DFT results

Task: estimate the SevenNet-l3i5 (machine-learned potential) result for Ba2Mg6Sn3 (space group P-62m).
Answer: G_VRH 13.98 GPa, Young's modulus (Voigt–Reuss–Hill average) 36.88 GPa, elastic stiffness constant C11 51.66 GPa, elastic stiffness constant C12 24.70 GPa, elastic stiffness constant C13 23.20 GPa and elastic stiffness constant C33 59.67 GPa

Task: estimate the MACE-MPA-0 (machine-learned potential) result for ScZr3Ru4 (space group R-3m).
Answer: G_VRH 84.28 GPa, Young's modulus (Voigt–Reuss–Hill average) 218.6 GPa, elastic stiffness constant C11 286.2 GPa, elastic stiffness constant C12 115.6 GPa, elastic stiffness constant C13 137.3 GPa and elastic stiffness constant C33 262.4 GPa

Task: estimate the PET-OMat-S (machine-learned potential) result for Hf2Zr7TiZn10 (space group I4mm).
Answer: G_VRH 39.75 GPa, Young's modulus (Voigt–Reuss–Hill average) 106.1 GPa, maximum zone-centre phonon frequency ω_max of the modelled cell 246.2 cm^-1, energy of mixing ΔE_mix (reference states: HfZr4Zn5 and HfTi4Zn5, both in space group P4/mmm) 4.129 meV per atom, polycrystalline Poisson's ratio ν (Hill average) 0.335 and longitudinal acoustic velocity (polycrystalline average) 4.545 km/s

Q: What does SevenNet-0 (machine-learned potential) give for BaCdOS (space group P63mc)?
A: The G_VRH is 17.88 GPa, the Young's modulus (Voigt–Reuss–Hill average) is 48.13 GPa, the elastic stiffness constant C11 is 77.18 GPa, the elastic stiffness constant C12 is 42.97 GPa, the elastic stiffness constant C13 is 41.07 GPa and the elastic stiffness constant C33 is 66.33 GPa.

Task: estimate the PET-OMat-S (machine-learned potential) result for AlInGa2P3Sb (space group Pm).
Answer: G_VRH 35.00 GPa, Young's modulus (Voigt–Reuss–Hill average) 88.40 GPa, maximum zone-centre phonon frequency ω_max of the modelled cell 408.6 cm^-1, energy of mixing ΔE_mix (reference states: In2Ga2P3Sb and Al2Ga2P3Sb, both in space group R3m) -2.199 meV per atom, polycrystalline Poisson's ratio ν (Hill average) 0.263 and Vickers hardness HV from an empirical formula 5.285 GPa

Q: What does SevenNet-l3i5 (machine-learned potential) give for ordered Pd2In0.5Ga2.5 (space group Cm)?
A: The G_VRH is 14.78 GPa, the Young's modulus (Voigt–Reuss–Hill average) is 42.22 GPa, the maximum zone-centre phonon frequency ω_max of the modelled cell is 199.6 cm^-1, the energy of mixing ΔE_mix (reference states: Pd2In3 and Pd2Ga3, both in space group P-3m1) is 4.956 meV per atom, the polycrystalline Poisson's ratio ν (Hill average) is 0.428 and the longitudinal acoustic velocity (polycrystalline average) is 3.738 km/s.

Task: estimate the PET-OMat-S (machine-learned potential) result for TiVN (space group P3m1).
Answer: G_VRH 86.85 GPa, Young's modulus (Voigt–Reuss–Hill average) 226.6 GPa, elastic stiffness constant C11 369.6 GPa, elastic stiffness constant C12 111.4 GPa, elastic stiffness constant C13 101.6 GPa and elastic stiffness constant C33 369.4 GPa

Q: What does PET-OMAD-S+D3(BJ) (machine-learned potential) give for Al3In3PAs5 (space group P1)?
A: The G_VRH is 30.17 GPa, the Young's modulus (Voigt–Reuss–Hill average) is 78.65 GPa, the maximum zone-centre phonon frequency ω_max of the modelled cell is 412.8 cm^-1, the energy of mixing ΔE_mix (reference states: In6PAs5 and Al6PAs5, both in space group R3) is 6.270 meV per atom, the polycrystalline Poisson's ratio ν (Hill average) is 0.303 and the Vickers hardness HV from an empirical formula is 4.555 GPa.

Q: What does MACE-MPA-0 (machine-learned potential) give for Mg3WRh4 (space group I4/mmm)?
A: The G_VRH is 63.88 GPa, the Young's modulus (Voigt–Reuss–Hill average) is 167.1 GPa, the elastic stiffness constant C11 is 261.9 GPa, the elastic stiffness constant C12 is 71.81 GPa, the elastic stiffness constant C13 is 110.4 GPa and the elastic stiffness constant C33 is 197.9 GPa.

Q: What does PET-OMat-S (machine-learned potential) give for GaAl2P2As (space group I-4m2)?
A: The G_VRH is 44.81 GPa, the Young's modulus (Voigt–Reuss–Hill average) is 111.9 GPa, the elastic stiffness constant C11 is 142.7 GPa, the elastic stiffness constant C12 is 26.87 GPa, the elastic stiffness constant C13 is 53.49 GPa and the elastic stiffness constant C33 is 115.8 GPa.

Q: What does MACE-MPA-0 (machine-learned potential) give for SrIn2O4 (space group Fd-3m)?
A: The G_VRH is 30.89 GPa, the Young's modulus (Voigt–Reuss–Hill average) is 84.76 GPa, the elastic stiffness constant C11 is 129.7 GPa, the elastic stiffness constant C12 is 100.8 GPa, the elastic stiffness constant C44 is 51.03 GPa and the polycrystalline Poisson's ratio ν (Hill average) is 0.372.

Task: estimate the PET-MAD-S 1.6 (machine-learned potential) result for ordered Hf1.5Ti2.5Zn (space group Amm2).
Answer: G_VRH 30.60 GPa, Young's modulus (Voigt–Reuss–Hill average) 83.09 GPa, maximum zone-centre phonon frequency ω_max of the modelled cell 226.9 cm^-1, energy of mixing ΔE_mix (reference states: Ti4Zn and Hf4Zn, both in space group I4/mmm) 33.24 meV per atom, polycrystalline Poisson's ratio ν (Hill average) 0.358 and longitudinal acoustic velocity (polycrystalline average) 4.089 km/s

Task: estimate the EAM (force field) result for Ag4Au4Al (space group Cm).
Answer: G_VRH 32.08 GPa, Young's modulus (Voigt–Reuss–Hill average) 88.96 GPa, maximum zone-centre phonon frequency ω_max of the modelled cell 226.9 cm^-1, energy of mixing ΔE_mix (reference states: Ag8Al and Au8Al, both in space group I4/mmm) -4.774 meV per atom, polycrystalline Poisson's ratio ν (Hill average) 0.387 and longitudinal acoustic velocity (polycrystalline average) 3.559 km/s

Task: estimate the PET-MAD-S 1.6 (machine-learned potential) result for MoIr2Rh4Ga (space group P4/mmm).
Answer: G_VRH 127.5 GPa, Young's modulus (Voigt–Reuss–Hill average) 327.1 GPa, elastic stiffness constant C11 439.2 GPa, elastic stiffness constant C12 122.5 GPa, elastic stiffness constant C13 187.7 GPa and elastic stiffness constant C33 389.7 GPa

Task: estimate the MACE-MPA-0 (machine-learned potential) result for Zr2Ni2GaSb (space group I-42d).
Answer: G_VRH 70.20 GPa, Young's modulus (Voigt–Reuss–Hill average) 180.2 GPa, elastic stiffness constant C11 236.3 GPa, elastic stiffness constant C12 91.25 GPa, elastic stiffness constant C13 87.96 GPa and elastic stiffness constant C33 238.9 GPa

Task: estimate the PET-OMat-S (machine-learned potential) result for CoTi2Ge2 (space group P4/mbm).
Answer: G_VRH 84.92 GPa, Young's modulus (Voigt–Reuss–Hill average) 213.3 GPa, elastic stiffness constant C11 244.4 GPa, elastic stiffness constant C12 109.2 GPa, elastic stiffness constant C13 100.1 GPa and elastic stiffness constant C33 208.9 GPa

Q: What does MACE-MPA-0 (machine-learned potential) give for BaPdP (space group I41md)?
A: The G_VRH is 26.93 GPa, the Young's modulus (Voigt–Reuss–Hill average) is 70.72 GPa, the elastic stiffness constant C11 is 93.84 GPa, the elastic stiffness constant C12 is 37.49 GPa, the elastic stiffness constant C13 is 47.37 GPa and the elastic stiffness constant C33 is 123.6 GPa.

Q: What does PET-OMat-S (machine-learned potential) give for V4WRu (space group P4/mmm)?
A: The G_VRH is 82.35 GPa, the Young's modulus (Voigt–Reuss–Hill average) is 219.4 GPa, the elastic stiffness constant C11 is 364.0 GPa, the elastic stiffness constant C12 is 147.8 GPa, the elastic stiffness constant C13 is 144.7 GPa and the elastic stiffness constant C33 is 361.5 GPa.

Task: estimate the PET-OMat-S (machine-learned potential) result for Co7Ni2 (space group P-31m).
Answer: G_VRH 97.16 GPa, Young's modulus (Voigt–Reuss–Hill average) 244.2 GPa, elastic stiffness constant C11 328.4 GPa, elastic stiffness constant C12 100.2 GPa, elastic stiffness constant C13 72.26 GPa and elastic stiffness constant C33 360.7 GPa

Q: What does PET-MAD-S 1.6 (machine-learned potential) give for Y6Ru5Ag (space group Immm)?
A: The G_VRH is 48.60 GPa, the Young's modulus (Voigt–Reuss–Hill average) is 126.3 GPa, the polycrystalline Poisson's ratio ν (Hill average) is 0.299, the longitudinal acoustic velocity (polycrystalline average) is 4.621 km/s, the aggregate shear-wave velocity VS is 2.474 km/s and the elastic-constant Debye temperature TD is 303.1 K.

Task: estimate the BLYP result for FrLi2As (space group Pmmn).
Answer: G_VRH 8.19 GPa, Young's modulus (Voigt–Reuss–Hill average) 20.80 GPa, polycrystalline Poisson's ratio ν (Hill average) 0.271, longitudinal acoustic velocity (polycrystalline average) 2.465 km/s and aggregate shear-wave velocity VS 1.382 km/s

Task: estimate the SevenNet-l3i5 (machine-learned potential) result for ZnGa2Se2S2 (space group P-42m).
Answer: G_VRH 24.04 GPa, Young's modulus (Voigt–Reuss–Hill average) 61.20 GPa, elastic stiffness constant C11 66.10 GPa, elastic stiffness constant C12 39.78 GPa, elastic stiffness constant C13 33.08 GPa and elastic stiffness constant C33 61.30 GPa

Task: estimate the SevenNet-0 (machine-learned potential) result for Fe3Pt4Ni4 (space group Immm) (remark: doubtful: it relaxed to a cell whose proportions differ from the given one's by over 8%).
Answer: G_VRH 38.10 GPa, Young's modulus (Voigt–Reuss–Hill average) 105.8 GPa, polycrystalline Poisson's ratio ν (Hill average) 0.389, longitudinal acoustic velocity (polycrystalline average) 3.920 km/s, aggregate shear-wave velocity VS 1.671 km/s and elastic-constant Debye temperature TD 238.6 K

Q: What does PET-OMAD-S (machine-learned potential) give for ordered Mg0.6Hg0.4Se (space group I-4m2)?
A: The G_VRH is 12.98 GPa, the Young's modulus (Voigt–Reuss–Hill average) is 35.69 GPa, the elastic stiffness constant C11 is 70.08 GPa, the elastic stiffness constant C12 is 32.02 GPa, the elastic stiffness constant C13 is 42.50 GPa and the elastic stiffness constant C33 is 54.00 GPa.

Task: estimate the MACE-MPA-0 (machine-learned potential) result for Ti2InS (space group R-3m).
Answer: G_VRH 42.28 GPa, Young's modulus (Voigt–Reuss–Hill average) 110.9 GPa, elastic stiffness constant C11 153.7 GPa, elastic stiffness constant C12 65.52 GPa, elastic stiffness constant C13 69.13 GPa and elastic stiffness constant C33 167.1 GPa

Task: estimate the PET-OMAD-S+D3(BJ) (machine-learned potential) result for BiSbSTe2 (space group Cm).
Answer: G_VRH 21.92 GPa, Young's modulus (Voigt–Reuss–Hill average) 56.95 GPa and polycrystalline Poisson's ratio ν (Hill average) 0.299

When CdTe (F-43m) is measured, the shear modulus is 14.2 GPa. When CdTe (zincblende, F-43m) is measured, the Young's modulus is 37 GPa.
Q: What does PET-OMAD-S (machine-learned potential) give for hexagonal CdTe?
A: The G_VRH is 13.04 GPa, the Young's modulus (Voigt–Reuss–Hill average) is 35.33 GPa, the elastic stiffness constant C11 is 57.93 GPa, the elastic stiffness constant C12 is 33.95 GPa, the elastic stiffness constant C13 is 27.89 GPa and the elastic stiffness constant C33 is 68.59 GPa.

Task: estimate the PET-OMat-S (machine-learned potential) result for Hf2VGe2 (space group P4/mbm).
Answer: G_VRH 85.99 GPa, Young's modulus (Voigt–Reuss–Hill average) 215.5 GPa, elastic stiffness constant C11 236.9 GPa, elastic stiffness constant C12 125.5 GPa, elastic stiffness constant C13 87.68 GPa and elastic stiffness constant C33 235.6 GPa

Task: estimate the DFT-PBEsol result for Rb2CaZn2S4 (space group C2/m).
Answer: G_VRH 19.86 GPa, Young's modulus (Voigt–Reuss–Hill average) 49.50 GPa, polycrystalline Poisson's ratio ν (Hill average) 0.246, longitudinal acoustic velocity (polycrystalline average) 4.062 km/s and aggregate shear-wave velocity VS 2.357 km/s

Task: estimate the MACE-MPA-0 (machine-learned potential) result for Rb2SrZn2SeS3 (space group Cm).
Answer: G_VRH 13.47 GPa, Young's modulus (Voigt–Reuss–Hill average) 34.24 GPa, maximum zone-centre phonon frequency ω_max of the modelled cell 280.3 cm^-1, energy of mixing ΔE_mix (reference states: Rb2SrZn2S4 and Rb2SrZn2Se4, both in space group C2/m) -0.856 meV per atom, polycrystalline Poisson's ratio ν (Hill average) 0.271 and longitudinal acoustic velocity (polycrystalline average) 3.411 km/s

Q: What does PET-OMAD-S (machine-learned potential) give for Cu4Zn2TiGeS8 (space group Pm)?
A: The G_VRH is 28.71 GPa, the Young's modulus (Voigt–Reuss–Hill average) is 77.31 GPa, the maximum zone-centre phonon frequency ω_max of the modelled cell is 421.4 cm^-1, the energy of mixing ΔE_mix (reference states: Cu2ZnTiS4 and Cu2ZnGeS4, both in space group Pmn21) is -0.509 meV per atom, the polycrystalline Poisson's ratio ν (Hill average) is 0.346 and the longitudinal acoustic velocity (polycrystalline average) is 5.311 km/s.

Q: What does DFT-PBEsol give for SrY4Rh5 (space group P4/mmm)?
A: The G_VRH is 32.63 GPa, the Young's modulus (Voigt–Reuss–Hill average) is 88.44 GPa, the elastic stiffness constant C11 is 138.2 GPa, the elastic stiffness constant C12 is 84.88 GPa, the elastic stiffness constant C13 is 81.57 GPa and the elastic stiffness constant C33 is 142.6 GPa.